With TASK, we obtain for interstitial H near the interface of Si$_3$N$_4$ with Al$_{0.25}$Ga$_{0.75}$N of either polarity (in a-Si$_3$N$_4$, 5.7 Å from the Si$_3$N$_4$/Al$_{0.25}$Ga$_{0.75}$N(000-1) interface (N face, interface 2), bound to 1 N for q = +1 and 1 Si for q = -1) (remark: one site in one model; shallow levels aren't counted; the defect moves or rebonds away from this site; its depth differs with its charge) a preferred charge state in the p-type limit (Fermi level at the Al$_{0.25}$Ga$_{0.75}$N VBM) of 1 e and a stable defect charge state at E$_F$ = E$_C$ of Al$_{0.25}$Ga$_{0.75}$N of -1 e. With TASK, we obtain for an O vacancy near the interface of SiO$_2$ deposited on the polar faces of Al$_{0.25}$Ga$_{0.75}$N (d = 3.6 Å into a-SiO$_2$ from the metal-polar (0001) Al$_{0.25}$Ga$_{0.75}$N interface (#1), 2 Si nearest neighbours) (remark: one site in one model; shallow levels aren't counted) a preferred charge state in the p-type limit (Fermi level at the Al$_{0.25}$Ga$_{0.75}$N VBM) of 2 e and a stable defect charge state at E$_F$ = E$_C$ of Al$_{0.25}$Ga$_{0.75}$N of 0.00 e. Calculations on Si on Ga's site with added H near the interface of Al2O3 on Al0.25Ga0.75N(0001) (distance from interface 1 3.4 Å, within Al$_{0.25}$Ga$_{0.75}$N, (0001) Ga-face in contact with Al$_2$O$_3$) with TASK (remark: one site in one model; shallow levels aren't counted; the passivant doesn't stay bonded at the defect) yield a preferred charge state in the p-type limit (Fermi level at the Al$_{0.25}$Ga$_{0.75}$N VBM) of 2 e and a stable defect charge state at E$_F$ = E$_C$ of Al$_{0.25}$Ga$_{0.75}$N of 0.00 e.